Formula  Space group  Theory  Electric field gradient (EFG) Vzz at gold nuclei [×10²¹ V/m²]  Quadrupole asymmetry parameter for gold  Magnitude of the Au quadrupole coupling constant [MHz]  Highest Au NQR frequency [MHz]
Au4Y  #87  r2SCAN  -8.18  0.53  108  56.6